Computed values

When CdZn5S6 in P3m1, #156 is calculated with DFT-PBE, the hole mass (harmonic mean over directions) is 0.567 m_e.
We ran PBE+D3(BJ) on Sb2SSeI2 in Pmn2_1, #31 ((001) biaxial strain, ε = -1%) and found that its hole mass (harmonic mean over directions) is 1.016 m_e, its energy relative to the unstrained cell is 0.906 meV/atom and its mean in-plane stress, positive in tension is -0.471 GPa.
When ScGe2SbSe5 in P3m1, #156 is calculated with rev-vdW-DF2 (remark: doubtful), the hole mass (harmonic mean over directions) is 0.806 m_e.
When CdMn2ZnTe4 in R3m, #160 is calculated with PW91, the hole mass (harmonic mean over directions) is 0.203 m_e and the largest spin moment on one atom is 4.715 μB.
When LiAsCr4O8 in Imm2, #44 is calculated with DFT-PBEsol (remark: doubtful), the hole mass (harmonic mean over directions) is 1.805 m_e.
We ran DFT (LDA) on GeSi4 in C2/m, #12 (+3% uniaxial deformation along [010], cell otherwise fixed) and found that its hole mass (harmonic mean over directions) is 0.183 m_e.
We ran DFT-PBEsol on AlNbO4 in Imm2, #44 ((001) biaxial strain, ε = +2%) (remark: doubtful) and found that its hole mass (harmonic mean over directions) is 3.008 m_e.
When ferroelectric LiTaO3 in R3c (+0.75% uniaxial strain along [11-20]) is calculated with DFT-PBE (remark: doubtful), the hole mass (harmonic mean over directions) is 2.178 m_e.
We ran DFT-PBEsol on LiHTaNbO6 in R3, #146 and found that its hole mass (harmonic mean over directions) is 1.694 m_e.
We ran DFT (LDA) on MgZnO2 in P3m1 (-2% biaxial strain in the (0001) plane) and found that its hole mass (harmonic mean over directions) is 0.880 m_e, its energy relative to the unstrained cell is 6.618 meV/atom and its mean in-plane stress, positive in tension is -4.564 GPa.
When SiO2 in P1, #1 is calculated with DFT-PBE (remark: doubtful), the hole mass (harmonic mean over directions) is 4.591 m_e.
We ran DFT-PBE on TiO2-II in Pbcn (+0.75% biaxial strain in the (100) plane) and found that its hole mass (harmonic mean over directions) is 1.157 m_e, its energy relative to the unstrained cell is 0.935 meV/atom and its mean in-plane stress, positive in tension is 2.151 GPa. Experimentally, unstrained TiO2 (anatase, I41/amd) has a hole mass of 0.8 m_e.
We ran DFT-PBEsol on YScGaN3 in Imm2, #44 and found that its hole mass (harmonic mean over directions) is 0.434 m_e.
We ran PBE+D3(BJ) on TiSn2S6 in P-3m1, #164 and found that its hole mass (harmonic mean over directions) is 0.940 m_e.
We ran DFT (LDA) on In3GaSe4 in P3m1, #156 (under uniaxial strain of -1% in the [11-20] direction) (remark: doubtful: the gap is so narrow that the bands may be inverted) and found that its hole mass (harmonic mean over directions) is 0.081 m_e.
We ran vdW-DF on MgZnSn2O6 in Pm, #6 (under uniaxial strain of +1% in the [010] direction) (remark: doubtful) and found that its hole mass (harmonic mean over directions) is 0.945 m_e.
When RbGaH4 in I-4m2, #119 is calculated with DFT-r2SCAN, the hole mass (harmonic mean over directions) is 0.959 m_e.
We ran WC on layered Li2MnO3 (under uniaxial strain of +1.6% in the [010] direction) (remark: doubtful) and found that its hole mass (harmonic mean over directions) is 2.891 m_e.
When Zn3Ga2O6 in R3m, #160 is calculated with DFT-PBE, the hole mass (harmonic mean over directions) is 0.909 m_e, the shear modulus (Hill average) is 46.54 GPa, the Young's modulus (Hill average) is 126.6 GPa, the elastic constant C11 is 216.6 GPa and the elastic constant C12 is 139.5 GPa.
When InGa2AlO6 in R3, #146 (under uniaxial strain of -1.5% in the [1-100] direction) is calculated with DFT (LDA) (remark: doubtful), the hole mass (harmonic mean over directions) is 1.458 m_e.
When orthorhombic PbF2 is calculated with DFT-PBE, the hole mass (harmonic mean over directions) is 1.731 m_e.
When Ga3AlN4 in Pm, #6 (under uniaxial strain of +1.2% in the [010] direction) is calculated with DFT-PBEsol, the hole mass (harmonic mean over directions) is 0.582 m_e, the energy relative to the unstrained cell is 1.389 meV/atom and the uniaxial stress, positive in tension is 3.477 GPa.
We ran optB88-vdW on Rb2KAlF6 in Fm-3m (remark: doubtful) and found that its hole mass (harmonic mean over directions) is 6.509 m_e.
We ran DFT-PBE on cubic LaAlO3 in Pm-3m (remark: doubtful) and found that its hole mass (harmonic mean over directions) is 0.920 m_e.
We ran PBE+D3 on CsBa2PI2 in P-6m2, #187 (+1.12% shear deformation between [0001] and [11-20]) (remark: doubtful) and found that its hole mass (harmonic mean over directions) is 5.563 m_e.
When Tl2SnCl6 in Fm-3m, #225 is calculated with DFT-PBEsol (remark: doubtful), the hole mass (harmonic mean over directions) is 1.440 m_e.
We ran optB88-vdW on ZrHf3O8 in P-4m2 (remark: doubtful) and found that its hole mass (harmonic mean over directions) is 2.148 m_e.
When β-Si3N4 in P6_3/m, #176 (under uniaxial strain of -0.5% in the [0001] direction) is calculated with DFT (LDA), the hole mass (harmonic mean over directions) is 0.977 m_e.
We ran PW91 on Mg4Al6O12S in I-43m, #217 (lattice parameters set to Cd4Al6O12S values) (remark: doubtful) and found that its hole mass (harmonic mean over directions) is 8.001 m_e.
When Ca4PSbO in Cmcm, #63 (Amm2-ordered, unlike-pair fraction 78%) is calculated with DFT-PBEsol, the hole mass (harmonic mean over directions) is 0.289 m_e and the energy relative to the I4mm order is 16.50 meV/atom.
When Hf2ZrSiO8 in C222, #21 (lattice parameters set to Hf2ZrTiO8 values) is calculated with LAK (remark: doubtful), the hole mass (harmonic mean over directions) is 3.757 m_e.
When LaYAl2O6 in R32, #155 is calculated with DFT-PBEsol (remark: doubtful), the hole mass (harmonic mean over directions) is 0.979 m_e.